{"formula": "3C-carborundum", "sg": "F-43m", "xc": "GGA-PBE", "remark": "doubtful: it includes the strain energy of another functional's geometry", "E − E(P3m1) [meV per atom]": -550.6}